DFT results

r2SCAN predicts that Ti2AuGa (space group P42/mmc) has a ρ of 9.34 g/cm^3, an energy relative to competing phases of 136 meV/atom, a cohesive energy (E_coh) of 4.27 eV/atom and a DOS at EF of 0.90 per eV per atom.
r2SCAN+U+rVV10 gives rhombohedral NiCo₂SnO₆ (space group R3) a theoretical minimum direct band gap of 1.76 eV.
PBEsol predicts that the (102) face of tetragonal LuCoC (space group P4₂/mmc) has a WF of 3.76 eV.
r2SCAN+rVV10 gives Ga5BiP4 (space group Pca21) a ρ of 5.24 g/cm^3, an energy relative to competing phases of 39 meV/atom, a cohesive energy (E_coh) of 3.56 eV/atom and a DOS at EF of 0.06 per eV per atom.
r2SCAN predicts that tetragonal La₄YTi₄N₁₀ (space group I4/mmm) has a net spin moment of 0.00 μB per atom.
r2SCAN predicts that InW6O6 (space group P-31m) has an average volume per atom of 15.0 A^3/atom.
r2SCAN+rVV10 gives orthorhombic RbH₂SeI (space group Pmma) a formation enthalpy of -0.66 eV/atom.
r2SCAN predicts that orthorhombic Mg₂RhH₄ (space group Immm) has a theoretical VBM–CBM gap of 0.00 eV.